- Na2CoSnO4 in C2/m, monoclinic: PET-OMat-S (machine-learned potential) lowest optical-branch frequency at the BZ center (negative for an imaginary mode) 147.0 cm⁻¹
- ordered SnS0.25Se0.5Te0.25 in Pmm2, orthorhombic: WC lowest optical-branch frequency at the BZ center (negative for an imaginary mode) -61.66 cm⁻¹
- BSb, 2D form: DFT-PBEsol lowest optical-branch frequency at the BZ center (negative for an imaginary mode) 100.5 cm⁻¹
- Al2PSb in R3m, at 4 GPa: PBE+D3(BJ) lowest optical-branch frequency at the BZ center (negative for an imaginary mode) 59.90 cm⁻¹
- ZrN in P63/mmc, +1% uniaxial strain along [0001]: DFT-PBEsol lowest optical-branch frequency at the BZ center (negative for an imaginary mode) 176.4 cm⁻¹
- SrSnO2 in R3m: DFT-PBE lowest optical-branch frequency at the BZ center (negative for an imaginary mode) 101.8 cm⁻¹, average high-frequency dielectric constant 5.805
- Ca3Ag3PAs2 in P-6, hexagonal: DFT-PBEsol lowest optical-branch frequency at the BZ center (negative for an imaginary mode) 80.53 cm⁻¹
- Cd4S3Te in P3m1: DFT-PBEsol lowest optical-branch frequency at the BZ center (negative for an imaginary mode) 23.19 cm⁻¹